DFT results

crystal & symmetry & system & method & remark & result \\
\hline
tetragonal SnCdK2O4 & I-4, tetragonal & - & QSGW & - & calculated smallest direct gap 4.885 eV \\
cubic PtAl & Pm-3m, cubic & on the lattice of ScPt & DFT (r2SCAN) & - & bulk modulus 61 GPa \\
TiZrZn2 & Fm-3m & - & SOGGA & - & bulk modulus 125 GPa \\
orthorhombic MoHf2N & Immm, orthorhombic & - & PET-OMat-S (machine-learned potential) & - & energy of formation -0.7 eV/atom \\
tetragonal PtRh2YB & P4/mmm, tetragonal & - & PBEsol+DMFT & - & largest lasting moment of a d shell in the paramagnet 0.000 μB; largest instantaneous moment of a d shell 1.189 μB \\
Y2CoRh2Ge & C2/m & - & MS2 & - & density of states within about 0.4 eV of the Fermi level 0.669 states/eV per atom \\
tetragonal Zn4KSb3 & P4/mmm, tetragonal & - & DFT (r2SCAN) & - & volume 26 Å³/atom \\
Ti4Ni3 & P6/mmm & - & vdW-DF3-opt1 & - & volume 13 Å³/atom \\
tetragonal Ca2Ba2P2O & I4/mmm, tetragonal & - & DFT (r2SCAN) & without LO-TO splitting & top optical phonon 360 cm-1 \\
hexagonal GaMo2TiC2 & P63/mmc, hexagonal & on the lattice of TiMo2AlC2 & hybrid DFT (HSE06) & - & calculated band gap 0.0 eV \\
trigonal GaInSTe & P-3m1, trigonal & -0.5% biaxial strain in the (0001) plane & PBEsol+D3 & - & energy relative to the unstrained cell 0.457 meV/atom; mean in-plane stress, positive in tension -0.423 GPa \\
tetragonal Cs4TeHI & I4mm, tetragonal & - & rev-vdW-DF2 & - & bulk modulus 12 GPa \\
tetragonal FeSi2 & P4/mmm, tetragonal & +2% uniaxial strain along [001], other dimensions held & vdW-DF3-opt1 & - & lowest optical phonon at the zone centre (negative if imaginary) 219.5 cm⁻¹ \\
rhombohedral MnGe4S2Se3 & R3m, rhombohedral & - & DFT-PBEsol & not the ground state; doubtful: the gap is so narrow that the bands may be inverted & mean electron mass 0.46 m_e \\
cubic Ru3Ti & Pm-3m, cubic & - & hybrid DFT (HSE06) & - & volume 14 Å³/atom \\
monoclinic CuAs3O8 & C2/m, monoclinic & - & hybrid DFT (HSE06) & doubtful: it relaxed to a cell whose proportions differ from the given one's by over 8% & calculated smallest direct gap 1.658 eV; hole mass (harmonic mean over directions) 7.872 m_e \\
L12 MgAg3 & - & - & hybrid DFT (HSE06) & - & calculated band gap 0.0 eV \\
tetragonal CuTaTi & P4/nmm, tetragonal & on the lattice of TiWCu & DFT (r2SCAN) & - & phonon-limited resistivity at 300 K 22 μΩ cm \\
MgCdZn5Se7 & R3m & - & SCAN+rVV10 & - & calculated band gap 1.5 eV \\
monoclinic Zn3NCl2I & Pm, monoclinic & - & DFT-PBEsol & - & energy of formation -0.6 eV/atom \\
cubic HfCo2Sc & Fm-3m, cubic & - & PET-OMat-S (machine-learned potential) & without LO-TO splitting & top optical phonon 247 cm-1 \\
tetragonal Hg3BeS4 & I-42m, tetragonal & - & hybrid DFT (HSE06) & - & calculated smallest direct gap 1.386 eV \\
cubic Nb2HfO7 & Pa-3, cubic & at 6 GPa & hybrid DFT (HSE06) & - & calculated band gap 5.7 eV \\
orthorhombic In2MgO4 & Cmcm, orthorhombic & - & hybrid DFT (HSE06) & - & energy of formation -1.8 eV/atom \\